Q: What does DFT (HSE06) give for MnSnO3 (space group R3c) (start: HSE06)?
A: The HSE06 generalized Kohn–Sham gap underlying the G₀W₀ calculation is 2.03 eV.

Task: estimate the DFT (HSE06) result for FeCdF4 (space group I4/mcm, no. 140) (start: HSE06).
Answer: HSE06 generalized Kohn–Sham gap underlying the G₀W₀ calculation 2.47 eV

Q: What does DFT (HSE06) give for CrSrF4 (space group I4/mcm, no. 140)?
A: The HSE06 generalized Kohn–Sham gap underlying the G₀W₀ calculation is 4.31 eV.

Task: estimate the DFT (HSE06) result for Mn2YLaO6 (space group R3, no. 146) (start: HSE06).
Answer: HSE06 generalized Kohn–Sham gap underlying the G₀W₀ calculation 0.64 eV

Q: What does DFT (HSE06) give for FePO4 (space group Cmcm, no. 63)?
A: The HSE06 generalized Kohn–Sham gap underlying the G₀W₀ calculation is 3.38 eV.

Q: What does DFT (HSE06) give for NaFeF3 (space group Cmcm)?
A: The HSE06 generalized Kohn–Sham gap underlying the G₀W₀ calculation is 3.77 eV.

Task: estimate the DFT (HSE06) result for rutile CoF2.
Answer: HSE06 generalized Kohn–Sham gap underlying the G₀W₀ calculation 5.02 eV

Task: estimate the DFT (HSE06) result for cubic perovskite MnCsF3 (start: HSE06).
Answer: HSE06 generalized Kohn–Sham gap underlying the G₀W₀ calculation 6.04 eV

Q: What does DFT (HSE06) give for NiCdF4 (space group P2/c, no. 13) (start: HSE06)?
A: The HSE06 generalized Kohn–Sham gap underlying the G₀W₀ calculation is 4.85 eV.

Task: estimate the DFT (HSE06) result for rutile FeF2 (start: HSE06).
Answer: HSE06 generalized Kohn–Sham gap underlying the G₀W₀ calculation 3.62 eV

Task: estimate the DFT (HSE06) result for cubic RbNiF3 (space group Pm-3m) (start: HSE06).
Answer: HSE06 generalized Kohn–Sham gap underlying the G₀W₀ calculation 6.17 eV

Task: estimate the DFT (HSE06) result for K2NiFeO4 (space group I-4) (start: HSE06).
Answer: HSE06 generalized Kohn–Sham gap underlying the G₀W₀ calculation 2.87 eV

Q: What does DFT (HSE06) give for FeO (space group P21/m, no. 11) (start: HSE06)?
A: The HSE06 generalized Kohn–Sham gap underlying the G₀W₀ calculation is 1.48 eV.

Q: What does DFT (HSE06) give for MnO (space group P63/mmc) (start: HSE06)?
A: The HSE06 generalized Kohn–Sham gap underlying the G₀W₀ calculation is 2.09 eV.

Q: What does DFT (HSE06) give for CrO(OH) (space group R3m)?
A: The HSE06 generalized Kohn–Sham gap underlying the G₀W₀ calculation is 4.85 eV.

Task: estimate the DFT (HSE06) result for CuMnC2O6 (space group P-1, no. 2) (start: HSE06).
Answer: HSE06 generalized Kohn–Sham gap underlying the G₀W₀ calculation 2.67 eV